Computed values

At the DFT (r2SCAN) level, orthorhombic Be7Si2O11 (Pna2_1) shows a mean atomic volume of 8.1 Å^3/atom.
At the r²SCAN+U level, monoclinic NiFe2SiO6 (P2_1/c) shows a computed VBM–CBM gap of 2.51 eV.